Calculations on Ni on Al's site in Ga7AlAs8 (F-43m) (an ordered alloy) with DFT (r2SCAN) yield a Bader charge of the Ni atom (defect charge 0) of 0.37 e, a Bader charge of the Ni atom (defect charge -1) of 0.34 e and a Bader charge of the Ni atom (defect charge -2) of 0.19 e.
With r2SCAN+rVV10, we obtain for the added Ni atom (originally bonded to 3 Ni) carrying 2 HCOO on Ni(111) (one adatom) (1.30 nm² cell) (remark: a state may be metastable) a Bader charge of the Ni atom of 0.62 e, a total Bader charge of the ligands of -1.35 e, an outward displacement of the Ni atom of 0.01 Å, a length of the Ni atom's shortest bond to the surface of 2.27 Å and a number of the Ni atom's remaining bonds to the surface of 3.
Calculations on the added Ni atom (originally bonded to 4 Cl) carrying 2 THF on NiCl2(10-14) with an extra NiCl2 formula unit (1.44 nm² cell) with r2SCAN+rVV10 yield a Bader charge of the Ni atom of 1.19 e, a total Bader charge of the ligands of 0.15 e, an outward displacement of the Ni atom of 1.01 Å, a length of the Ni atom's shortest bond to the surface of 2.24 Å and a number of the Ni atom's remaining bonds to the surface of 3.
With DFT (r2SCAN), we obtain for Ni_i in fluorite cerium dioxide (remark: this charge state isn't settled) a Bader charge of the Ni atom (defect charge +6) of 1.46 e, a Bader charge of the Ni atom (defect charge +3) of 1.24 e, a Bader charge of the Ni atom (defect charge +2) of 1.14 e, a Bader charge of the Ni atom (defect charge +1) of 0.85 e and a Bader charge of the Ni atom (defect charge 0) of 0.68 e.